Computed values

compound & space group & system & functional & remark & enthalpy of formation [eV/atom] \\
\hline
cubic AgAu$_3$In$_4$Sn$_4$ & P-43m & - & MACE-MPA-0 (machine-learned potential) & - & -0.15 \\
tetragonal CoGa$_2$ & I4/mmm & - & r²SCAN & - & -0.14 \\
rhombohedral Pt$_3$Cu$_4$ & R3m & - & PBEsol & - & -0.07 \\
hexagonal ScAuZn & P-62m & - & optB88-vdW & doubtful: it includes the strain energy of another functional's geometry & -0.68 \\
tetragonal HfZrTi$_2$As$_2$ & I4mm & - & r²SCAN & - & -1.06 \\
rhombohedral RhSb$_3$S$_8$ & R-3m & - & LAK & doubtful: it includes the strain energy of another functional's geometry & -0.26 \\
TiTaGe & P-62m & - & LDA & doubtful: it includes the strain energy of another functional's geometry & -0.51 \\
orthorhombic Cd$_2$HgSSe$_2$ & Cmc2$_1$ & - & HSE06 & - & -0.60 \\
tetragonal MgZr$_2$In & I4/mmm & - & r²SCAN & - & -0.24 \\
cubic Fe$_2$Al$_3$Si & Fd-3m & - & OFR2 & - & -0.37 \\
orthorhombic EuIrPt & Imma & - & PBEsol & - & -0.77 \\
monoclinic Ag$_3$SnSb & P2$_1$/m & - & r²SCAN & - & 0.11 \\
monoclinic ZrSnSSe$_3$ & Pm & atomically thin sheet, layer count 1 & MS0 & doubtful: it includes the strain energy of another functional's geometry & -0.89 \\
orthorhombic Zr$_3$Ni$_4$Ge$_4$ & Immm & - & r²SCAN & - & -0.77 \\
tetragonal Ta$_2$NbMo$_3$ & P4/mmm & - & r²SCAN & - & -0.18 \\
monoclinic Y$_6$SiC$_2$I$_6$ & C2/m & - & rev-vdW-DF2 & - & -1.28 \\
tetragonal MgGa$_2$SnAs$_4$ & I-42m & - & r²SCAN & - & -0.42 \\
orthorhombic In$_3$AlSbAs$_3$ & Amm2 & - & PET-OMAD-S (machine-learned potential) & - & -0.19 \\
cubic TiMnRhGe & F-43m & - & rev-vdW-DF2 & doubtful: it includes the strain energy of another functional's geometry & -0.59 \\
tetragonal BeHgS$_2$ & I-42d & - & HSE06 & - & -0.66 \\
triclinic Ba$_4$Si$_2$Te$_5$S$_3$ & P1 & - & r²SCAN & - & -1.50 \\
orthorhombic RuPd$_2$Pt$_6$ & Immm & - & PBEsol & doubtful & 0.02 \\
rhombohedral MoWRu$_6$Ge$_8$ & R3 & - & AM05 & doubtful: it includes the strain energy of another functional's geometry & -0.18 \\
trigonal In$_2$TeSe & P-3m1 & - & r2SCAN+rVV10 & doubtful: it includes the strain energy of another functional's geometry & -0.52 \\